DFT results

crystal; symmetry; system; theory; remark; result
CaMg3(CO3)4; R32; Cl on O's site, site 9e at 0.86 0 0.5; HSE06 hybrid DFT; -; "(+1/0) donor level above the valence band 4.50 eV; (+1/0) donor level below the conduction band 2.54 eV; (0/-1) acceptor level above the valence band 4.60 eV; (0/-1) acceptor level below the conduction band 2.44 eV"
Si; -; substitutional S paired with N in an interstitial position (S_Si–N_i); HSE06 hybrid DFT; -; "(+1/0) donor level above the valence band 1.10 eV; (+1/0) donor level below the conduction band 0.05 eV"
Pb2ZrTiO6; R3m; Ru on Ti's site; HSE06 hybrid DFT; -; "(-1/-2) double acceptor level above the valence band 2.73 eV; (-1/-2) double acceptor level below the conduction band 1.17 eV"
HfZrO4; Pc; Sr on Hf's site, an ordered alloy; r2SCAN meta-GGA; -; (0/-2) transition level above the valence band 0.36 eV
tetragonal GaAgSiS4; I-4; antisite Ga on the Ag sublattice (GaAg); r2SCAN with HSE06 band edges; -; "(+2/+1) double donor level above the valence band 1.58 eV; (+2/+1) double donor level below the conduction band 1.97 eV; (+1/0) donor level above the valence band 1.78 eV; (+1/0) donor level below the conduction band 1.77 eV; (0/-2) transition level above the valence band 3.14 eV; (0/-2) transition level below the conduction band 0.42 eV"
Mg2HgZnSe4; I-42m; Li on Zn's site; HSE06 hybrid DFT; -; "(+1/-1) transition level above the valence band 0.55 eV; (+1/-1) transition level below the conduction band 1.58 eV"
tetragonal AcSF; P4/nmm; antisite S on the F sublattice (SF); HSE06 hybrid DFT; further charges may be stable; "(+3/+1) transition level above the valence band 0.25 eV; (+3/+1) transition level below the conduction band 2.67 eV; (+1/-1) transition level above the valence band 1.26 eV; (+1/-1) transition level below the conduction band 1.66 eV"
trigonal Bi2Mg2Ba; P-3m1; Ba vacancy defect (VBa); HSE06 hybrid DFT; -; "(0/-1) acceptor level above the valence band 0.02 eV; (0/-1) acceptor level below the conduction band 1.10 eV; (-1/-2) double acceptor level above the valence band 0.07 eV; (-1/-2) double acceptor level below the conduction band 1.05 eV"
monoclinic Ti3Pb2O8; C2/m; H in an interstitial position (H_i); HSE06 hybrid DFT; -; "(+1/0) donor level above the valence band 2.47 eV; (+1/0) donor level below the conduction band 0.34 eV; (0/-1) acceptor level above the valence band 2.66 eV; (0/-1) acceptor level below the conduction band 0.16 eV"
monoclinic Mo4ThRb4O16; C2/c; O self-interstitial (O_i); HSE06 hybrid DFT; -; "(+2/+1) double donor level above the valence band 0.22 eV; (+2/+1) double donor level below the conduction band 4.93 eV; (+1/0) donor level above the valence band 1.44 eV; (+1/0) donor level below the conduction band 3.71 eV; (0/-2) transition level above the valence band 3.15 eV; (0/-2) transition level below the conduction band 1.99 eV"
triclinic AuPS4; P-1; Li in an interstitial position (Li_i); DD-RSH-CAM; further charges may be stable; "(+1/0) donor level above the valence band 1.75 eV; (+1/0) donor level below the conduction band 0.68 eV"
cubic Rh2ZnSe4; Fd-3m; Br at the Se position (BrSe); r2SCAN with HSE06 band edges; further charges may be stable; "(+1/0) donor level above the valence band 1.31 eV; (+1/0) donor level below the conduction band 0.02 eV"